First-principles data

With transition-state theory on r2SCAN+rVV10, we obtain for MoO2Cl2 adsorbed on a full inhibitor layer of acetic acid (bound by AcOH → C2H3O2* + ½ H2; 7.2 per nm²), less one molecule per cell, on bare Pt(111) (1.67 nm² cell, gas at 10 Pa) (remark: not checked against measurements; with estimated vibrations) a log10 of the equilibrium fractional coverage by the intact molecule at 400 °C, ignoring reactions of -7.7.
Calculations on H2 adsorbed on TiN(111) with the next layer's N sites all occupied by O, H on one in three O, and the product of MoOCl₄ reacting at O-H* to give O-MoOCl₃* and HCl (in-plane cell area 0.93 nm², pressure of the gas 10 Pa) with transition-state theory on optB88-vdW//r2SCAN+rVV10 (remark: not checked against measurements; the precursor's own reaction is doubtful) yield a log10 of the equilibrium fractional coverage by the intact molecule at 250 °C, ignoring reactions of -7.3.
With transition-state theory on r2SCAN+rVV10, we obtain for dicarbonyl(cyclopentadienyl)cobalt adsorbed on a full inhibitor layer of acetic acid (bound by AcOH + OH* → C2H3O2* + H2O; 0.7 per nm²) on methylated amorphous SiO₂ with 2.8 Si-CH₃/nm² and 1.4 OH/nm² (model of SiOCH) (in-plane cell area 1.45 nm², pressure of the gas 10 Pa) (remark: not checked against measurements; one patch of a glass that a learned potential made; the slab may have a lower form; with estimated vibrations) a log10 of the equilibrium fractional coverage by the intact molecule at 250 °C, ignoring reactions of -7.0.
Calculations on tetrakis(dimethylamido)hafnium adsorbed on a full inhibitor layer of 1-octanethiol (bound by OctSH → C8H17S* + ½ H2; 6.1 per nm²), less one molecule per cell, on bare W(110) surface (in-plane cell area 1.48 nm², pressure of the gas 10 Pa) with transition-state theory on optB88-vdW//r2SCAN+rVV10 (remark: not checked against measurements; with estimated vibrations) yield a log10 of the equilibrium fractional coverage by the intact molecule at 250 °C, ignoring reactions of -8.4.